crystal, space group, system, method, remark, result
rhombohedral iron cobalt silicide Fe₃Co₃Si₂, "R3m, #160", -, GGA-PBEsol, doubtful, density of states within about 0.2 eV of the Fermi level 0.443 states/eV per atom; spin polarisation near the Fermi level -1.40 %
WNbS₂Se₂, -, "freestanding sheet, +1% uniaxial strain along a shortest lattice vector, other dimensions held", GGA-PBE, -, density of states within about 0.2 eV of the Fermi level 0.482 states/eV per atom
monoclinic tantalum ruthenium nitride Ta₄Ru₂N₃, "C2/m, #12", "+1.5% biaxial strain in the (001) plane, other dimensions held", LAK, -, density of states within about 0.2 eV of the Fermi level 0.538 states/eV per atom
Sr2NbSnO6, P4/mmm, -, GGA-PBE, -, density of states within about 0.2 eV of the Fermi level 0.318 states/eV per atom
monoclinic Pt-Cu compound PtCu₅, "P2/m, #10", -, DFT-LDA, -, density of states within about 0.2 eV of the Fermi level 0.320 states/eV per atom
tetragonal Ge₂BC₂, "I4/mmm, #139", -, optB88-vdW, -, density of states within about 0.2 eV of the Fermi level 0.149 states/eV per atom
VWSe₃Te, -, freestanding sheet, DFT-LDA, -, density of states within about 0.2 eV of the Fermi level 0.689 states/eV per atom; largest spin moment on one atom 0.000 μB
monoclinic molybdenum chromium silicide MoCrSi₂, "P2₁, #4", "+1.6% biaxial strain in the (100) plane, other dimensions held", r²SCAN, -, "density of states within about 0.2 eV of the Fermi level 0.860 states/eV per atom; mean in-plane stress, positive in tension 7.811 GPa"
orthorhombic Fe-Pt-Pd compound Fe₂PtPd, "Cmmm, #65", at 6 GPa, DFT-LDA, -, density of states within about 0.2 eV of the Fermi level 0.655 states/eV per atom; mean Fermi velocity 4.304 10⁵ m/s; spin polarisation near the Fermi level -39.86 %; largest spin moment on one atom 2.811 μB
cubic V-Mn-Sn compound VMn₂Sn, "Fm3̄m, #225", -, GGA-PBEsol, doubtful, density of states within about 0.2 eV of the Fermi level 0.634 states/eV per atom; mean Fermi velocity 2.268 10⁵ m/s; spin polarisation near the Fermi level -82.28 %; shear modulus (Hill average) 93.85 GPa; Young's modulus (Hill average) 245.5 GPa; elastic constant C11 314.5 GPa
cubic Co-Ni-Al compound Co₃NiAl₄, "Im3̄m, #229", -, GGA-PBE, -, density of states within about 0.2 eV of the Fermi level 0.541 states/eV per atom; spin polarisation near the Fermi level 33.39 %; largest spin moment on one atom 0.320 μB
hexagonal iron platinum arsenide FePtAs, "P6̄2m, #189", "-3.6% biaxial strain in the (0001) plane, other dimensions held", GGA-PBE, -, "density of states within about 0.2 eV of the Fermi level 1.179 states/eV per atom; spin polarisation near the Fermi level -58.87 %; largest spin moment on one atom 2.466 μB; mean in-plane stress, positive in tension -14.48 GPa"
tetragonal BaFe2As2, I4/mmm, +0.8% uniaxial strain along [001], r²SCAN+SOC, -, density of states within about 0.2 eV of the Fermi level 0.601 states/eV per atom
cubic nickel indium antimonide Ni₂InSb, "Fm3̄m, #225", at 8 GPa, GGA-PBEsol, -, density of states within about 0.2 eV of the Fermi level 0.473 states/eV per atom; mean Fermi velocity 4.719 10⁵ m/s
cubic Mg-V compound Mg₇V, "Fm3̄m, #225", -, RPBE, not the ground state, density of states within about 0.2 eV of the Fermi level 0.738 states/eV per atom; spin polarisation near the Fermi level 12.34 %; largest spin moment on one atom 2.426 μB
orthorhombic Sc-Ta-V-Re compound ScTaV₂Re₂, "Imm2, #44", at 12 GPa, GGA-PBEsol, -, density of states within about 0.2 eV of the Fermi level 0.450 states/eV per atom